Calculated properties

compound  symmetry  case  method  result
RuNi  P4/mmm, No. 123  (110) facet, d_slab = 5.4 Å  DFT-PBEsol  surface energy per unit area 2.9 J m⁻²
Hf2In2O7  C2/m, No. 12  -  DFT-PBEsol  harmonic mean of the directional hole effective masses 2.153 m0
NbVO4  Imm2, No. 44  -  DFT-PBE  a 3.999 Å; lattice parameter b 6.218 Å; cell parameter along the c axis 8.727 Å; mass per unit volume 3.181 g cm⁻³; mean nearest-neighbor separation 1.875 Å; shortest interatomic distance d_min 1.837 Å
NbP (niobium phosphide)  P-6m2, No. 187  (11-20) facet, d_slab = 8.3 Å  DFT (LDA)  near-Fermi-level density of states (DOS, window half-width ≈ 0.2 eV) 0.559 states/eV per atom